Calculated properties

crystal  symmetry  system  theory  remark  result
Ba4KP3O  I4/mcm  -  r2SCAN+D3(BJ)-ATM  -  shear modulus (VRH average) 20.97 GPa; Young's modulus E in the Hill approximation 52.52 GPa; C11 66.39 GPa; C12 15.43 GPa; C13 20.89 GPa
KCaCl3 (potassium calcium trichloride)  Pm-3m  -  optB88-vdW  doubtful  mh* (harmonic average over directions) 1.764 m0
BiLiO2  P-6m2  -  PBE+D3(BJ)  -  formation enthalpy -1.41 eV/atom
TiMgGeO5  Amm2  +2.4% biaxial strain in the (010) plane  HSEsol  -  theoretical band gap Eg 4.34 eV
Ba2ZrTiO6  P4/mmm  -1% uniaxial strain along [110]  rigid-ion Morse (force field)  -  cell volume per atom 13.8 Å^3/atom
ordered W0.5Mo0.5SSe  P3m1  -  optB88-vdW  -  cell volume per atom 20.0 Å^3/atom
LaRbS2  R-3m  +1.6% uniaxial strain along [0001], other dimensions held  PBE+D3(BJ)  -  mh* (harmonic average over directions) 0.716 m0; strain energy per atom 1.504 meV per atom; uniaxial stress σ (positive in tension) 0.987 GPa
MnCrPSb  P3m1  -  r²SCAN  -  net magnetic moment μ 1.36 μB per atom